At the DFT (PBEsol) level, P_C in CMn4 (space group Pm-3m, #221) (on 1 of 7 sublattice sites) (remark: doubtful) shows a density of states within about 0.4 eV of the Fermi level of 0.906 states/eV per atom, a spin polarisation near the Fermi level of 40.51 %, a net spin moment of the cell of 1.409 μB and a largest spin moment on one atom of 3.333 μB.
At the HSE06 hybrid DFT level, Cu substituting for Pd (next to 12 Pd) in MnPd7 (space group Fm-3m) (1 in 28) (remark: not the ground state; doubtful) shows a net spin moment of the cell of 27.36 μB.
At the PET-OMAD-S+D3(BJ) (machine-learned potential) level, In2Ga4Te5Se (space group Cm) shows a volume of 28.3 Å³ per atom.
At the vdW-DF2 level, neutral H_i in Br6HfTi (space group P-31m, #162) (24-atom supercell, elemental reference states) (remark: doubtful: it includes the strain energy of another functional's geometry) shows a formation energy of 0.93 eV.
At the PET-OMAD-S (machine-learned potential) level, neutral Al_Hf in Al3Hf2Ir (space group R-3m, #166) (24-atom supercell, elemental reference states) shows a formation energy of 0.80 eV.
According to r²SCAN+D3(BJ), Bi3SbSeTe5 (space group Pm) has a hole mass (harmonic mean over directions) of 0.154 m_e, a median energy of the optical transitions of 2.207 eV and an energy of mixing from Sb4SeTe5 and Bi4SeTe5 in the P2/m structure of 3.021 meV/atom.
According to DFT-LDA, LiNaPb2S3 (space group Cm, #8) has a mean electron effective mass of 0.34 electron masses.
According to r²SCAN+D3(BJ)-ATM, the Mg3Sc3Y(0001) surface (space group P6_3/m, #176) (10.5 Å slab) has a surface energy of 1.19 J/m².